Computed values

## Cs2NiO2 in I4/mmm, neutral Cs-site vacancy (VCs), 25-site supercell, all Δμ = 0 relative to the elemental phases
LDA results
remark: doubtful: it includes the strain energy of another functional's geometry
defect formation energy: 3.34 eV

## HfTa3C4 in Pm-3m, neutral antisite Ta on the Hf sublattice (TaHf), 32-site supercell, all Δμ = 0 relative to the elemental phases
MACE-MPA-0 (machine-learned potential) results
defect formation energy: 0.97 eV

## ordered Hf0.5Zr0.5Se2 in P-3m1, neutral Cu interstitial (Cu_i), 24-site supercell, all Δμ = 0 relative to the elemental phases
GGA-PBE results
remark: doubtful: it includes the strain energy of another functional's geometry
defect formation energy: 0.50 eV

## Pd3Bi2S2 in R-3m, neutral antisite Bi on the S sublattice (BiS), 28-site supercell, all Δμ = 0 relative to the elemental phases
GGA-PBEsol results
defect formation energy: 0.67 eV

## CuGaGe2O6 in R3, neutral Cu-site vacancy (VCu), 40-site supercell, all Δμ = 0 relative to the elemental phases
r²SCAN results
remark: doubtful: it includes the strain energy of another functional's geometry
defect formation energy: -1.07 eV

## alpha-cristobalite SiO2 in P4_12_12, neutral O interstitial (O_i), O-rich limit, 24-atom supercell
PBE+D4 results
remark: doubtful: it includes the strain energy of another functional's geometry
defect formation energy: 1.70 eV

## ordered Hf0.25Zr0.75O2 in Amm2, neutral O-site vacancy (VO) (site 5 of 6), 24-site supercell, all Δμ = 0 relative to the elemental phases
RPBE results
remark: doubtful: it includes the strain energy of another functional's geometry
defect formation energy: 5.66 eV

## MgCd3Te4 in P3m1, neutral Te vacancy (site 1 of 4), 32-atom cell, from the pure elements
GGA-PBE results
defect formation energy: 2.58 eV

## rock-salt GaN in Fm-3m, neutral N-site vacancy (VN), Ga-rich limit, 32-atom supercell
GGA-PBEsol results
remark: doubtful: it includes the strain energy of another functional's geometry
defect formation energy: 1.77 eV

## ordered In0.25Ga0.125Al0.625N in P3m1, neutral Al-site vacancy (VAl) (site 4 of 5), 48-site supercell, all Δμ = 0 relative to the elemental phases
MACE-MPA-0 (machine-learned potential) results
defect formation energy: 8.11 eV

## LiPbOI in C2/m, neutral I-site vacancy (VI), 24-site supercell, all Δμ = 0 relative to the elemental phases
optB88-vdW results
remark: doubtful: it includes the strain energy of another functional's geometry
defect formation energy: 3.50 eV

## VBrCl in Cm, neutral antisite Cl on the Br sublattice (Cl_Br), 36-site supercell, all Δμ = 0 relative to the elemental phases
PBE+D3(BJ) results
defect formation energy: -0.39 eV